DFT results

silicon (amorphous, hydrogenated, 10 at.% H, cell formula H₁₂Si₁₀₈), reaction Si-H + CH3OH → Si-OCH3 + H2 of one molecule with one Si-H bond, cleaving one typical 1.5 Å bond, attacked Si center with r_Si–H = 1.50 Å and r_Si–Si = 2.33/2.35/2.48 Å, leaving H coordinated by 1 Si / r²SCAN on r²SCAN+rVV10 geometries (remark: barely checked against measurements; a learned potential made the glass; other bonds change too; some cells of the glass have a lower form; probably about 0.2 eV too low, to judge by coupled cluster on molecules; the highest of 2 saddles) / transition-state energy relative to the gas-phase molecule and pristine glass: 2.56 eV
WO₃ in non-crystalline form, reaction W-O + H2S → W-SH + H-O of one molecule with one W-O bond, representative scissile bond of 2.02 Å, attacked W center 5-fold coordinated by O, departing O 2-fold by W with a bond angle of 170° / r²SCAN+rVV10 (remark: barely checked against measurements; a learned potential made the glass; its cells are open ones, with large voids; probably about 0.2 eV too low, to judge by coupled cluster on molecules; the search is unsure in glasses with a metal; the attacked bond doesn't fully break) / transition-state energy relative to the gas-phase molecule and pristine glass: 0.38 eV